First-principles data

RPA@r2SCAN predicts that Hf2PtV [#123] has a formation energy of -0.5 eV atom⁻¹.

DFT-PBEsol gives ordered Si0.3Ge0.7 [#160] (+1% isotropic strain within the (0001) plane) a calculated E_g of 0.2 eV.